First-principles data

r2SCAN-D4/SMD//B3LYP-D4 gives the aqueous cleavage of the W-O bond of WO2(OH)-OWO2OH (a cluster model of WO3) by OH⁻ (4 further explicit waters, etchant at 1 mol/L, hydrolysis) (remark: this method missed its lab check; the metal has fewer neighbors than in many solids, so may react far more easily than its film; the metal may hold too few waters; ωB97M-V's barriers on metals are below measured ones; forms with a further bridge, which can be much lower, were left out) a maximum Gibbs energy rise from the reactants or any minimum to a later transition state at 25 °C of 42.5 kJ mol⁻¹ and a log10 of the pseudo-first-order Eyring rate constant per bond in s⁻¹ at 25 °C and 1 mol/L etchant of 5.3.
ωB97M-V/C-PCM//B3LYP-D4 predicts that the aqueous cleavage of the Si-C bond of Si(OH)2-CH2 in the ring Si(OH)2CH2(SiH2CH2)2 (a cluster model of SiC or SiCO) by HF (3 extra explicit H2O, [etchant] = 1 M, associative pathway) (remark: this method missed its lab check; a lower path may exist) has a maximum Gibbs energy rise from the reactants or any minimum to a later transition state at 25 °C of 174.5 kJ mol⁻¹ and a log10 of the pseudo-first-order Eyring rate constant per bond in s⁻¹ at 25 °C and 1 mol/L etchant of -17.8.
PBE0-D3(BJ)/SMD//B3LYP-D4 gives the aqueous cleavage of the Si-C bond of SiF3-CH2SiH3 (a cluster model of SiC or SiCO) by F⁻ with NH4⁺ (3 extra explicit H2O, [preassociated etchant] = 1 M, associative alternative to the lowest-energy path found) (remark: this method missed its lab check; rough, as a constrained structure stands in for a saddle) a maximum Gibbs energy rise from the reactants or any minimum to a later transition state at 25 °C of 131.2 kJ mol⁻¹.
PBE0-D3(BJ)/SMD//B3LYP-D4 gives the aqueous cleavage of the Si-N bond of Si(NH2)2(OH)-NHSiH3 (a cluster model of silicon nitride) by H3PO4 (6 further explicit waters, etchant at 1 mol/L, associative path) (remark: this method missed its lab check; probably overstates the barrier, as another protonated group would leave first; another path, with a much lower barrier, may be taken instead; ωB97M-V's Si-N barriers are far below those from measured etch rates) a maximum Gibbs energy rise from the reactants or any minimum to a later transition state at 25 °C of 48.2 kJ mol⁻¹ and a log10 of the pseudo-first-order Eyring rate constant per bond in s⁻¹ at 25 °C and 1 mol/L etchant of 4.4.
PBE0-D3(BJ)/SMD//B3LYP-D4 predicts that the aqueous cleavage of the Si-N bond of Si(SiH3)(NH2)2-NHSiH3 (a cluster model of silicon-rich nitride) by HF with H3O⁺ (3 more H2O in the explicit shell, preassociated etchant at 1 mol/L, a further (second) alternative to the lowest route, associative) (remark: this method missed its lab check; rough, as a constrained structure stands in for a saddle; ωB97M-V's Si-N barriers are far below those from measured etch rates) has a maximum Gibbs energy rise from the reactants or any minimum to a later transition state at 25 °C of 46.1 kJ mol⁻¹.
r2SCAN-D4/SMD//B3LYP-D4 gives the Si–O scission in SiF3–OAl(OH)3⁻ by HF in aqueous solution (cluster model for Al-bearing silicate) (3 extra explicit H2O, [etchant] = 1 M, associative pathway) (remark: this method missed its lab check; the metal has fewer neighbors than in many solids, so may react far more easily than its film; the metal may hold too few waters; forms with a further bridge, which can be much lower, were left out) a maximum Gibbs energy rise from the reactants or any minimum to a later transition state at 25 °C of 31.5 kJ mol⁻¹ and a log10 of the pseudo-first-order Eyring rate constant per bond in s⁻¹ at 25 °C and 1 mol/L etchant of 7.3.
r2SCAN-D4/SMD//B3LYP-D4 predicts that solution-phase (water) cleavage of Ge-H in cluster GeH2(SiH3)-H representing SiGe, by H2O aided by NH3 (reactants plus 3 explicit H2O, etchant conc. 1 M, direct non-adduct route) (remark: this method missed its lab check; ωB97M-V's barriers for Ge and SiGe are far above those from measured etch rates) has a maximum Gibbs energy rise from the reactants or any minimum to a later transition state at 25 °C of 128.4 kJ mol⁻¹ and a log10 of the pseudo-first-order Eyring rate constant per bond in s⁻¹ at 25 °C and 1 mol/L etchant of -9.7.
ωB97M-V/C-PCM//B3LYP-D4 predicts that the aqueous cleavage of the Zn-O bond of Zn(OH)(H2O)2-OZn(OH)(H2O)2 (a cluster model of an oxide of In, Ga, Zn or Sn, such as IGZO or ITO) by Cl⁻ (with 3 extra explicit water molecules and 1 M etchant, route where the new group first attaches to the metal) (remark: this method missed its lab check; the metal has fewer neighbors than in many solids, so may react far more easily than its film; the metal may hold too few waters; ωB97M-V's barriers on metals are below measured ones; forms with a further bridge, which can be much lower, were left out) has a maximum Gibbs energy rise from the reactants or any minimum to a later transition state at 25 °C of 41.1 kJ mol⁻¹ and a log10 of the pseudo-first-order Eyring rate constant per bond in s⁻¹ at 25 °C and 1 mol/L etchant of 5.6.
LC-ωPBE-D3(BJ)/SMD//B3LYP-D4 gives aqueous Ge–Ge hydrolysis of the germanium model cluster GeH2(GeH3)–GeH3 (+2 explicit H2O, pure H2O, direct, no adduct, not the lowest path found) (remark: this method missed its lab check; rough, as a constrained structure stands in for a saddle; ωB97M-V's barriers for Ge and SiGe are far above those from measured etch rates) a maximum Gibbs energy rise from the reactants or any minimum to a later transition state at 25 °C of 196.7 kJ mol⁻¹.
r2SCAN-D4/SMD//B3LYP-D4 predicts that the wet-etch step in which H3PO4 in water breaks the Ga-N bond of the GaN cluster model GaF2(H2O)-NHGa(OH)2(H2O) (with 3 extra explicit water molecules and 1 M etchant, route where the new group first attaches to the metal) (remark: this method missed its lab check; the metal has fewer neighbors than in many solids, so may react far more easily than its film; the metal may hold too few waters; ωB97M-V's barriers on metals are below measured ones; forms with a further bridge, which can be much lower, were left out) has a maximum Gibbs energy rise from the reactants or any minimum to a later transition state at 25 °C of 65.7 kJ mol⁻¹ and a log10 of the pseudo-first-order Eyring rate constant per bond in s⁻¹ at 25 °C and 1 mol/L etchant of 1.3.
PBE0-D3(BJ)/SMD//B3LYP-D4 predicts that F⁻ attack on a Ge(OH)3-OGe(OH)3 cluster representing GeO2 with Ge–O bond rupture in aqueous medium (etchant at 1 mol/L, no additional explicit waters, associative path) (remark: this method missed its lab check; the vibrations don't confirm a saddle; with so few waters the barrier may be far off) has a maximum Gibbs energy rise from the reactants or any minimum to a later transition state at 25 °C of 54.6 kJ mol⁻¹ and a log10 of the pseudo-first-order Eyring rate constant per bond in s⁻¹ at 25 °C and 1 mol/L etchant of 3.2.
LC-ωPBE-D3(BJ)/SMD//B3LYP-D4 gives the aqueous wet-etch step in which water breaks the Si-Cl bond of the post-halogen-etch silicon model cluster Si(SiH3)3-Cl (microsolvated by 6 additional waters, in pure water, direct adduct-free channel) (remark: this method missed its lab check) a maximum Gibbs energy rise from the reactants or any minimum to a later transition state at 25 °C of 31.1 kJ mol⁻¹ and a log10(k_Eyring/s⁻¹) per bond at 25 °C in pure water of 7.4.
ωB97M-V/C-PCM//B3LYP-D4 predicts that H3O⁺-mediated acidic hydrolysis of the Si-H bond of Si(SiH3)2(OH)-H in water (model of silicon) (reactants plus 3 explicit H2O, etchant conc. 1 M, direct non-adduct route) (remark: this method missed its lab check; probably too high, as the hydronium must stay beside the bond) has a maximum Gibbs energy rise from the reactants or any minimum to a later transition state at 25 °C of 118.5 kJ mol⁻¹ and a log10 of the pseudo-first-order Eyring rate constant per bond in s⁻¹ at 25 °C and 1 mol/L etchant of -8.0.
r2SCAN-D4/SMD//B3LYP-D4 gives Si-N cleavage by aqueous HF/HCl in a Si(CH3)(OH)2-NHSiH3 cluster representing SiCN (direct mechanism without adduct formation, not the lowest-energy route found, 3 extra explicit waters, 1 mol L⁻¹ pre-associated etchant) (remark: this method missed its lab check; ωB97M-V's Si-N barriers are far below those from measured etch rates) a maximum Gibbs energy rise from the reactants or any minimum to a later transition state at 25 °C of 25.7 kJ mol⁻¹.
LC-ωPBE-D3(BJ)/SMD//B3LYP-D4 gives F⁻ attack on an YF2(H2O)-OY(OH)2(H2O) cluster representing Y2O3 with Y–O bond rupture in aqueous medium (with 3 extra explicit water molecules and 1 M etchant, route where the new group first attaches to the metal) (remark: this method missed its lab check; the metal has fewer neighbors than in many solids, so may react far more easily than its film; the metal may hold too few waters; ωB97M-V's barriers on metals are below measured ones; forms with a further bridge, which can be much lower, were left out) a maximum Gibbs energy rise from the reactants or any minimum to a later transition state at 25 °C of 37.9 kJ mol⁻¹ and a log10 of the pseudo-first-order Eyring rate constant per bond in s⁻¹ at 25 °C and 1 mol/L etchant of 6.2.
DLPNO-CCSD(T)/CBS//B3LYP-D4 plus ωB97M-V/SMD solvation predicts that the aqueous cleavage of the Si-N bond of Si(OH)3-NHSiH3 (a cluster model of silicon nitride) by water (no further explicit waters, etchant at 1 mol/L, direct path with no adduct) (remark: this method missed its lab check; ωB97M-V's Si-N barriers are far below those from measured etch rates) has a maximum Gibbs energy rise from the reactants or any minimum to a later transition state at 25 °C of 131.4 kJ mol⁻¹ and a log10(k_Eyring/s⁻¹) per bond at 25 °C in pure water of -10.2.
PBE0-D3(BJ)/SMD//B3LYP-D4 gives the aqueous-phase hydrolysis of the Ge-Si linkage by water in the GeH2(SiH3)-SiH3 cluster representing SiGe (no extra explicit H2O, [etchant] = 1 M, direct route, no adduct) (remark: this method missed its lab check; ωB97M-V's barriers for Ge and SiGe are far above those from measured etch rates) a maximum Gibbs energy rise from the reactants or any minimum to a later transition state at 25 °C of 209.9 kJ mol⁻¹ and a log10(k_Eyring/s⁻¹) per bond at 25 °C in pure water of -24.0.
r2SCAN-D4/SMD//B3LYP-D4 gives the aqueous oxidation of the Zn-Se bond of Zn(OH)(H2O)2-SeH (a cluster model of ZnSe) by Br2 (3 further explicit waters, etchant at 1 mol/L, an alternative to the lowest path found, multistep oxidation) (remark: this method missed its lab check; rough, as a constrained structure stands in for a saddle; the vibrations don't confirm a saddle; the metal has fewer neighbors than in many solids, so may react far more easily than its film; the metal may hold too few waters; ωB97M-V's barriers on metals are below measured ones) a maximum Gibbs energy rise from the reactants or any minimum to a later transition state at 25 °C of 22.9 kJ mol⁻¹.
PBE0-D3(BJ)/SMD//B3LYP-D4 predicts that water-induced rupture of the Ge–Ge bond in the model germanium cluster Ge(OH)3-GeH3 with the aid of H3PO4 in aqueous medium (3 extra explicit H2O, [etchant] = 1 M, associative pathway) (remark: this method missed its lab check; ωB97M-V's barriers for Ge and SiGe are far above those from measured etch rates) has a maximum Gibbs energy rise from the reactants or any minimum to a later transition state at 25 °C of 153.9 kJ mol⁻¹ and a log10 of the pseudo-first-order Eyring rate constant per bond in s⁻¹ at 25 °C and 1 mol/L etchant of -14.2.
LC-ωPBE-D3(BJ)/SMD//B3LYP-D4 predicts that the breaking of the Si–O bond by aqueous H3PO4 in a Si(OSiH3)2(NH2)-OSiH3 cluster representing silicon oxynitride (3 additional explicit water molecules, 1 M etchant, associative mechanism, second alternative to the lowest pathway found) (remark: this method missed its lab check) has a maximum Gibbs energy rise from the reactants or any minimum to a later transition state at 25 °C of 57.6 kJ mol⁻¹.
ωB97M-V/C-PCM//B3LYP-D4 gives aqueous-phase rupture of the Si–O linkage by the HF2⁻ ion in tin silicate modeled as the cluster SiF3-OSn(OH)3 (3 extra explicit H2O, [etchant] = 1 M, associative pathway) (remark: this method missed its lab check; another path, with a much lower barrier, may be taken instead; the metal has fewer neighbors than in many solids, so may react far more easily than its film; the metal may hold too few waters; forms with a further bridge, which can be much lower, were left out) a maximum Gibbs energy rise from the reactants or any minimum to a later transition state at 25 °C of 28.4 kJ mol⁻¹ and a log10 of the pseudo-first-order Eyring rate constant per bond in s⁻¹ at 25 °C and 1 mol/L etchant of 7.8.
ωB97M-V/C-PCM//B3LYP-D4 predicts that the oxidative reaction of H2O2 with the Ge–H bond of Ge(SiH3)(OH)2–H (a molecular model of SiGe) in aqueous medium (microsolvated by 3 additional waters, etchant at 1 mol L⁻¹, alternative to the lowest-energy path found, oxidation in a single step) (remark: this method missed its lab check; probably too high, as this functional overestimates saddles with a long O-O bond; ωB97M-V's barriers for Ge and SiGe are far above those from measured etch rates) has a maximum Gibbs energy rise from the reactants or any minimum to a later transition state at 25 °C of 159.2 kJ mol⁻¹.
PBE0-D3(BJ)/SMD//B3LYP-D4 predicts that the aqueous cleavage of the Si-O bond of Si(OH)2F-OSi(OH)3 (a cluster model of SiO2) by HF2⁻ (2 further explicit waters, etchant at 1 mol/L, an alternative to the lowest path found, associative path) (remark: this method missed its lab check) has a maximum Gibbs energy rise from the reactants or any minimum to a later transition state at 25 °C of 51.3 kJ mol⁻¹.
DLPNO-CCSD(T)/CBS//B3LYP-D4 plus ωB97M-V/SMD solvation predicts that Si-H bond cleavage in SiH(SiH3)F-H (Si cluster model) by aqueous HF (3 extra explicit H2O, [etchant] = 1 M, associative pathway) (remark: this method missed its lab check) has a maximum Gibbs energy rise from the reactants or any minimum to a later transition state at 25 °C of 66.9 kJ mol⁻¹ and a log10 of the pseudo-first-order Eyring rate constant per bond in s⁻¹ at 25 °C and 1 mol/L etchant of 1.1.